Computed values

## Mg2Al3InSe8 (space group R-3m, rhombohedral)
PET-OMAD-S (machine-learned potential) results
bulk modulus: 62 GPa

## NaCl-type indium(III) phosphide
PBEsol results
bulk modulus: 85 GPa
lab value: bulk modulus = 130 GPa (6-coordinate, high-pressure phase)

## TiSi2-type RuAl2
PBEsol results
bulk modulus: 180 GPa

## Nb2Se (space group P4/nmm, tetragonal)
rev-vdW-DF2 results
bulk modulus: 80 GPa